Calculated properties

CoS2 [Pnnm], (101) surface
functional: r2SCAN+rVV10
surface energy γ: 0.70 J/m²